Computed values

Compound & Space group & Theory & Remark & Result \\
\hline
GeSe2O8 & C2/m & r²SCAN+rVV10 & - & E$_{form}$ -0.78 eV/atom \\
AgAl$_3$Sc$_2$Se$_8$ & Imm2 & SCAN+rVV10 & - & mean atomic volume 23.0 Å³ per atom \\
SrS & R3m & PBEsol & without LO-TO splitting & ω$_{max}$(Γ) 259 1/cm \\
Mg2Zn3S4Te & R3m & GW (G0W0 from r²SCAN) & - & calculated band gap 1.71 eV \\
Pd$_8$Te & I4/mmm & PET-OMat-S (machine-learned potential) & - & single-crystal elastic constant C44 44.08 GPa; isotropic Poisson ratio (VRH) 0.403; isotropic aggregate V$_P$ 4.162 km s⁻¹; v$_t$ (polycrystal) 1.679 km s⁻¹; Debye temperature Θ$_D$ from the average sound velocity 224.9 K \\
La2Se3 & C2/m & PBEsol & without LO-TO splitting & ω$_{max}$(Γ) 177 1/cm \\
InNiRuSc & F$\bar{4}$3m & PBEsol & - & single-crystal elastic constant C44 81.25 GPa; intraband plasma frequency ω$_p$ (isotropic average) 3.090 eV; direction-averaged resistivity scaling figure of merit (ρ$_{0λ}$) 23.48 10⁻¹⁶ Ω m²; isotropic Poisson ratio (VRH) 0.320; isotropic aggregate V$_P$ 5.275 km s⁻¹; v$_t$ (polycrystal) 2.712 km s⁻¹ \\
GaInAg$_2$Se$_4$ & I$\bar{4}$ & PET-OMat-S (machine-learned potential) & - & E$_{form}$ -0.44 eV/atom \\
Sn$_2$RuNiLa & I$\bar{4}$m2 & PBEsol & - & DOS near E$_F$ (about ±0.2 eV) 0.742 states/eV per atom; polycrystalline shear modulus in the Voigt-Reuss-Hill approximation 36.21 GPa; Young's modulus (Voigt–Reuss–Hill average) 97.48 GPa; single-crystal elastic constant C11 133.8 GPa; single-crystal elastic constant C12 83.84 GPa; single-crystal elastic constant C13 92.50 GPa \\
BeZnTe2 & Pmn21 & r²SCAN+D3(BJ)-ATM & doubtful: it includes the strain energy of another functional's geometry & E$_{form}$ -0.48 eV/atom \\
InZr$_4$O$_2$Se & P$\bar{6}$m2 & r²SCAN & - & mean atomic volume 16.9 Å³ per atom \\
Lu2TeS & R3m & PBEsol & - & single-crystal elastic constant C44 76.24 GPa; isotropic Poisson ratio (VRH) 0.249; isotropic aggregate V$_P$ 4.113 km s⁻¹; v$_t$ (polycrystal) 2.378 km s⁻¹; Debye temperature Θ$_D$ from the average sound velocity 279.9 K \\